Computed values

When one HCl molecule in organosilicate glass (SiCOH) in porous form (methyl:Si = 2:3, cell formula Si$_{27}$C$_{18}$O$_{45}$H$_{54}$) (one amorphous cell, at the diffusion path's bottleneck, nearest atom 2.63 Å from its center in the gas-free matrix, minimum penetrant–matrix distance H–O 2.56 Å) is calculated with rev-vdW-DF2 on r²SCAN+rVV10 geometries (remark: not checked against measurements; the glass is a bond-switching model; a lower path may be missing), the barrier to permeation (highest point of the easiest path through the glass, relative to the free gas) is -0.17 eV and the barrier to diffusion (highest point of the easiest path through the glass, relative to the lowest site) is 0.21 eV.
We ran r²SCAN on r²SCAN+rVV10 geometries on one H2 molecule in bond-switching model of amorphous SiO$_2$ at normal density (one amorphous cell, at the diffusion path's bottleneck, nearest atom 2.37 Å from its center in the gas-free matrix, minimum penetrant–matrix distance H–O 2.23 Å) (remark: the same calculation in r2SCAN+rVV10 missed its lab check on average over such films; the glass is a bond-switching model; what the saddle joins is unconfirmed) and found that its barrier to permeation (highest point of the easiest path through the glass, relative to the free gas) is 0.23 eV and its barrier to diffusion (highest point of the easiest path through the glass, relative to the lowest site) is 0.26 eV.